Q: What does HSE06 give for a Na atom occupying a Ti lattice site (Na_Ti) in rhombohedral TiBaO3?
A: The max. stable charge state q is 0.00 e and the minimum stable charge q_min is -3 e.

Q: What does harmonic transition-state theory on RPBE//rev-vdW-DF2 give for the reaction Ru(Me-amd)2(CO)2* + O* → Ru(CH3NC(CH3)NCH2)(Me-amd)(CO)2* + OH* on Ru(10-15) precovered with 5.9 O per nm² (1.69 nm² cell, Me-amd: N,N'-dimethylacetamidinate) (remark: the layer rearranges into a higher form than its reference, and a lower one may exist; the search may have missed a lower arrangement of the layer; may be too fast, as any rise to the separated fragments isn't counted)?
A: The log10 of the forward rate constant in site⁻¹ s⁻¹ at 200 °C and unit coverages is -1.2, the log10 of the forward rate constant in site⁻¹ s⁻¹ at 300 °C and unit coverages is 1.3 and the log10 of the forward rate constant in site⁻¹ s⁻¹ at 400 °C and unit coverages is 3.1.

Task: estimate the HSE06 result for the Y-H pair (Y_Zr–H_i) in tetragonal ZrSiO4 (I41/amd, No. 141) (charge -1, spin 1/2, about C1 symmetry, nucleus: O with 1 Si at 1.61 Å and 2 Zr at 2.18 to 2.20 Å, 2.2 Å from the atom with the most spin) (remark: this charge is never the stable one; the sign means little, as η is near 1).
Answer: ¹⁷O quadrupolar coupling constant CQ -2.72 MHz and nuclear quadrupole coupling asymmetry η 0.91

Task: estimate the ωB97M-V/C-PCM//B3LYP-D4 result for the aqueous cleavage of the Si-N bond of SiF3-N(SiH3)2 (a cluster model of silicon nitride) by water (6 further explicit waters, in pure water, associative path) (remark: this method missed its lab check).
Answer: Gibbs free energy of the fourth transition state (Si-N bond cleavage) relative to the separated reactants at 25 °C 14.4 kJ mol⁻¹ and G_rel of the product complex (25 °C, reference: infinitely separated reactants) -9.5 kJ mol⁻¹

Task: estimate the rev-vdW-DF2 result for the band of the Al-Cl stretch of Cl bonded to Al and Mo (mixed with the antisymmetric Mo-Cl stretch of Cl bonded to Al and Mo; Al-Mo stretch of Mo bonded to four Al and four Cl; 3 modes per cell) at the reacting site before the step MoCl4* → MoCl3* + Cl* (earlier: MoCl5 dissociates at its bond to Cl) on clean (111) surface of aluminum (slab model with a cell area of 1.1 nm²) (remark: such values missed their lab check in r2SCAN+rVV10).
Answer: intensity-weighted mean harmonic frequency 315 cm⁻¹

Q: What does PBEsol on HSE06 geometries give for the Al-N pair (Al_Hf–N_O) in orthorhombic HfO2 (Pca21, No. 29) (charge +3, spin 1/2, on the O site with 3 Hf at a mean 2.10 Å, about C1 symmetry, nucleus: Al with 4 O at 1.79 to 1.89 Å, 1 N at 1.95 Å and 2 Hf at 2.89 to 2.91 Å, part of the defect, 1.95 Å from the atom with the most spin) (remark: the electron may be partly the host's own; the isotropic part lacks core polarization)?
A: The isotropic component of the aluminum-27 hyperfine interaction is 37.9 MHz and the ²⁷Al anisotropic hyperfine constant b (A∥ = a + 2b) is 5.16 MHz.

Task: estimate the DD-r2SCAN + one-dimensional multiphonon theory with HSE06 coupling result for the Al-Zn pair (Al_Si–Zn_Si) in Si-I (total spin moment of 1 μB in the 0 charge state and 0 μB in the -1 charge state) (remark: depends on the cell's size; from an extrapolated curve; other routes probably dominate; such values missed their lab check badly, and real capture can be far faster).
Answer: direct multiphonon hole capture cross-section at room temperature, charge state -1 7e-16 cm²

Q: What does PBEsol on HSE06 geometries give for the C-La pair (C_O–La_Al) in alpha-Al2O3 (R-3c, No. 167) (charge +1, spin 1/2, about C1 symmetry, nucleus: La with 9 O at 2.16 to 2.99 Å and 1 C at 2.38 Å, part of the defect, 2.38 Å from the atom with the most spin) (remark: this charge is never the stable one; the isotropic part lacks core polarization)?
A: The ¹³⁹La Fermi contact hyperfine coupling is -19.1 MHz and the anisotropic ¹³⁹La hyperfine coupling constant b (A∥ = a + 2b) is 16.8 MHz.

Q: What does r2SCAN with semicore states give for a Zn atom (bonded to 4 O at 1.91 to 2.04 Å) in amorphous multicomponent oxide with In, Ga and Zn cations in a mole ratio of 5:1:6 (sample 5, generated by quenching, no defect introduced) (remark: such values missed their lab check; a learned potential made the glass)?
A: The ⁶⁷Zn quadrupolar coupling constant C_Q is 16.8 MHz.

Task: estimate the DD-r2SCAN result for the C-Y pair (C_O–Y_Zr) in ZrHfO4 (Pc, No. 7) (alloy with ordered site occupancies, energetically preferred defect structure taken separately for each charge) (remark: the supercell may bias an open shell's anisotropy; not checked against measurements).
Answer: algebraically smallest eigenvalue of Pij, the elastic dipole tensor, in the +2 charge state with EF at the valence-band edge (positive if the crystal expands) 10.5 eV, elastic dipole tensor, middle principal component, q = +2, EF at VBM, positive if the defect expands the lattice 16.7 eV and elastic dipole tensor, max. principal value (q = +2, EF at VBM, > 0 for expansion) 23.7 eV

Task: estimate the harmonic transition-state theory on r2SCAN+rVV10//rev-vdW-DF2 result for C2H2* dissociation to 2 CH* on CoAl(110) (mixed Al/Co termination) with an AlCl coverage of 4.4 nm⁻² (periodic surface cell of 0.91 square nanometres) (remark: the same calculation in rev-vdW-DF2 missed its lab check on clean surfaces' barriers; the barrier may be too high, as the path starts above the reactants' lowest state; any barrier to entering the layer is left out; the slab's lower magnetic state isn't used).
Answer: log10 of the reactive sticking coefficient at 300 °C, neglecting site blocking by the layer 0.0

Q: What does HSE06 on r2SCAN geometries give for an O atom (bonded to 1 In and 2 Ga; to 1 In and 3 Ga without the defect; 1.57 Å from the defect) at an O vacancy (charge +2; the missing O was bonded to 3 Ga; nearest metals Ga at 2.2 Å, Ga at 2.2 Å, Ga at 2.8 Å, Ga at 2.9 Å and Ga at 3.5 Å) in amorphous InGaO_x (In/Ga = 1/1) (remark: such values missed their lab check; a learned potential made the glass)?
A: The ¹⁷O quadrupole coupling C_Q (eQV_zz/h) is 5.78 MHz.

Task: estimate the r²SCAN result for interstitial Pt in BN (F-43m) (remark: this charge state isn't settled).
Answer: dNN(Pt–N) at q = +3 1.86 Å

Q: What does RPBE on rescaled rev-vdW-DF2 geometries give for the outward F diffusion step at the RuAl(110) surface terminated by Al and Ru (least tightly bound of 4 adsorbed F per cell (5.3 per nm²), returning to its most stable surface site from its most stable site up to 2.15 Å below, with the others kept on the surface) (remark: not checked against measurements)?
A: The overall activation energy (no ZPE) is 0.01 eV.

Task: estimate the PBEsol on r2SCAN geometries result for a vanadium interstitial defect in orthorhombic Mo2C (Pbcn, No. 60) (remark: not checked against measurements).
Answer: heat of solution of V from bulk vanadium 4.01 eV

Task: estimate the PBEsol ΔSCF on r2SCAN+rVV10 geometries result for a C atom (in C2H6AlO; bonded to 3 H and O) of the adsorbed product of the step O-AlMe2* + N2O → O-AlMe(OMe)* + N2 (earlier: AlMe3 monomer binds at O-H and loses Me as CH4) on hydroxylated α-cristobalite SiO2(101) (single silanols, 4.9 OH/nm²) (areal coverage of 0.61 per square nanometer) (remark: its lab check passed, but had no case like this; the product may have lower forms).
Answer: C 1s core-level binding energy (CLBE, from the surface's pre-adsorption vacuum level, aligned to one measured peak) 291.79 eV

Q: What does LAK on r2SCAN geometries give for a Zn atom (bonded to 4 O; 2.97 Å from the defect) at an O vacancy (charge +2; the missing O was bonded to 2 In and 1 Ga; nearest metals In at 1.7 Å, Ga at 2.1 Å, In at 2.5 Å, Ga at 2.8 Å and Zn at 3.0 Å) in amorphous multicomponent oxide with In, Ga and Zn cations in a mole ratio of 2:3:1 (remark: such values missed their lab check; a learned potential made the glass; includes a lasting rearrangement of the glass)?
A: The ⁶⁷Zn quadrupolar coupling constant C_Q is 28.3 MHz.

Q: What does PBEsol on HSE06 geometries give for C on O's site next to Cl on O's site in monoclinic ZrO2 (P21/c) (charge -2, spin 1/2, on the O site with 4 Zr at a mean 2.21 Å and the O site with 3 Zr at a mean 2.09 Å, about C1 symmetry, nucleus: Zr with 7 O at 2.02 to 2.31 Å, 3.27 Å from the atom with the most spin) (remark: hardly checked against measurements for such a metal; much of the isotropic part may be the PAW potential's error; the isotropic part is numerically unsure by about 3 MHz; the orbital term is left out, and may be large; the isotropic part lacks core polarization)?
A: The ⁹¹Zr isotropic hyperfine coupling constant is 4.26 MHz.

Task: estimate the r2SCAN+rVV10 result for a 6-atom tantalum cluster supported on β-Si3N4(10-10) bearing 4.5 NH2 and 4.5 NH per square nanometre (prior to any reaction with the substrate) (remark: this method missed its lab check; rests on an intact structure that is metastable against reacting with the surface; the flat form isn't level).
Answer: energy of the heaped or upright form relative to the flat-lying form -4.84 eV

Task: estimate the r²SCAN result for Rh diffusion via vacancies in cubic AlIr (Pm-3m, No. 221) (Al-site substitutional–vacancy pair, vacancy also on the Al site).
Answer: Bader charge of Rh in the lowest-energy configuration -0.17 e, magnetic moment of Rh in the lowest-energy state 0.58 Bohr magnetons, ΔV_rel (ground state) -4.4 Å^3, d_min(Rh-Ir) in the lowest-energy configuration 2.64 Å and d_min(Rh-Al) in the lowest-energy configuration 2.92 Å

Q: What does r²SCAN give for a Ga atom (bonded to 4 O; 3.65 Å from the defect) at an O vacancy holding one H (charge -1; as H on metal; the missing O was bonded to 1 Ga and 2 Zn; nearest metals Ga at 1.6 Å, Zn at 1.7 Å, Zn at 2.3 Å, Zn at 3.1 Å and Zn at 3.2 Å) in amorphous multicomponent oxide with In, Ga and Zn cations in a mole ratio of 1:1:4 (remark: such values missed their lab check; a learned potential made the glass; metals trap two of the electrons, and in HSE06 such forms are almost never as stable as charge +1)?
A: The C_Q(⁷¹Ga) is -16.5 MHz and the asymmetry parameter of the nuclear quadrupole interaction is 0.44.

Q: What does rev-vdW-DF2//r2SCAN+rVV10 give for the reaction Zn* + 2 Cl* + 2 Htfac(g) → Zn vacancy + Zn(tfac)2(g) + 2 HCl(g) (tfac = trifluoroacetylacetonate) at a top Zn atom (originally bonded to 4 Cl) on δ-ZnCl2(100) (1.82 nm² cell) (remark: r2SCAN+rVV10 missed its lab check on which materials etch)?
A: The net reaction energy per atom removed is 2.59 eV.

Q: What does PBEsol on HSE06 geometries give for the Si-H pair (Si_Hf–H_i) in tetragonal HfSiO4 (I41/amd, No. 141) (charge +2, spin 1/2, about C1 symmetry, nucleus: O with 1 Si at 1.64 Å and 2 Hf at 2.16 to 2.23 Å, 2.5 Å from the atom with the most spin)?
A: The ¹⁷O Fermi contact term is -13.9 MHz, the A_dip(¹⁷O) (A∥ = A_iso + 2A_dip) is -23.6 MHz, the ¹⁷O quadrupolar coupling constant CQ is 1.96 MHz and the site spin magnetisation (Voronoi-cell integration) is 0.148 electrons.

Task: estimate the r²SCAN result for an O atom (bonded to 4 In; 2.80 Å from the defect) at interstitial H (charge -1; as a hydroxyl; nearest metals In at 2.6 Å, In at 2.7 Å, In at 2.8 Å, In at 2.8 Å and In at 2.9 Å) in a-In2O3 (remark: such values missed their lab check; a learned potential made the glass; metals trap two of the electrons, and in HSE06 such forms are almost never as stable as charge +1; includes a lasting rearrangement of the glass).
Answer: ¹⁷O quadrupole coupling C_Q (eQV_zz/h) -3.21 MHz and asymmetry parameter of the nuclear quadrupole interaction 0.54

Task: estimate the optB88-vdW//rev-vdW-DF2 result for Al(CH3CH(CH2)CH3)I(ads) → AlI(ads) + CH3CH(CH2)CH3(ads) on D0₂₃ ZrAl3(110) (Al-terminated) (remark: this method puts whole depositions too far uphill).
Answer: ΔEr (each adsorbed species calculated separately) 0.43 eV

Task: estimate the HSE06 result for an interstitial H atom near the interface of In0.5Ga0.5P strained in-plane to GaAs(001) (interface 1, 4.2 Å into the GaAs, charge-dependent bonding: 1 As + 1 Ga (q = +1), 1 Ga (q = -1)) (remark: one site in one model; this method missed its lab check).
Answer: isotropic part of the 75As hyperfine tensor at the atom with the largest spin, charge state 0 328.3 MHz

Q: What does ωB97M-V//ωB97X-D3(BJ) give for the gas-phase silylation Cu(hfac)(cod) + SiH4 → Cu(SiH3)(cod) + Hhfac (Hhfac: hexafluoroacetylacetone (enol), cod: 1,5-cyclooctadiene, hfac: hexafluoroacetylacetonate)?
A: The κ_Eck at 100 °C for the highest-lying TS is 1, the κ_Eck at 200 °C for the highest-lying TS is 1, the κ_Eck at 300 °C for the highest-lying TS is 1 and the κ_Eck at 400 °C for the highest-lying TS is 1.

Task: estimate the r2SCAN+rVV10 with PBEsol's Born charges and ε∞ result for the perovskite modification of PbTiO3 ((111) film, ε_biax = +2%, Cm, pseudocubic axes ordered a ≤ b ≤ c, single domain, T = 0 K, constant strain) (remark: this method missed its lab check; the cell is polar, so this may be a frozen ferroelectric's response; r2SCAN+rVV10 missed a lab check of how strain shifts anatase's soft mode).
Answer: electric-field-induced polarisation at 1 MV/cm along the softer of the two film-normal directions 15.45 μC/cm2 and electrostatic energy density stored at 1 MV/cm in the dielectrically softer direction along the film normal 8.05 J/cm³

Task: estimate the DD-PBE0 on HSE06 geometries result for the Cl-Ga pair (Cl_C–Ga_Si) in 4H-SiC (4H polytype, charge +1, spin 1/2, on the hexagonal site of C and the hexagonal site of Si, about Cs symmetry, nucleus: Si with 4 C at 1.88 to 1.90 Å and 1 Si at 2.63 Å, 2.63 Å from the atom with the most spin, mean of 2 alike) (remark: the isotropic part lacks core polarization).
Answer: isotropic HFCC of ²⁹Si -28.4 MHz and ²⁹Si anisotropic hyperfine parameter b (with A∥ = a + 2b) -1.08 MHz

Q: What does r²SCAN give for Al on Zn's site next to Sn on Zn's site in wurtzite ZnO (P63mc) (charge +1, Cs symmetry) (remark: the structure may be metastable in r2SCAN)?
A: The ⟨d(Al–O)⟩ over 4 O neighbors of the defect Al is 1.781 Å and the total magnetic moment (spin contribution) is 0 Bohr magnetons.

Task: estimate the LAK on r2SCAN geometries result for a Zn atom (neighbours O at 1.88 and 1.93 Å; H at 1.74 Å; nearest metal Ga at 2.55 Å; 1.55 Å from the defect) at an O vacancy holding one H (charge 0; as H on metal; the missing O was bonded to 2 Ga and 1 Zn; nearest metals Zn at 1.6 Å, Ga at 1.9 Å, Ga at 2.1 Å, Zn at 3.1 Å and Zn at 3.5 Å) in amorphous Ga-Zn oxide (Ga:Zn = 1:2) (remark: not checked against measurements; a learned potential made the glass; the isotropic part lacks core polarization; this form is never the stable one in HSE06).
Answer: isotropic ⁶⁷Zn hyperfine coupling constant 43.3 MHz, principal ⁶⁷Zn hyperfine coupling constant of smallest magnitude 29.6 MHz, intermediate-magnitude ⁶⁷Zn A-tensor principal component 31.0 MHz and principal ⁶⁷Zn hyperfine coupling constant of largest magnitude 69.2 MHz

Q: What does r2SCAN with semicore states give for an In atom (bonded to 6 O at 2.09 to 2.34 Å) in amorphous In-Zn oxide (In:Zn = 5:1) (defect-free, quenched sample 5) (remark: such values missed their lab check, which had only other elements; a learned potential made the glass)?
A: The nuclear quadrupole interaction constant C_Q(¹¹⁵In) is -159 MHz.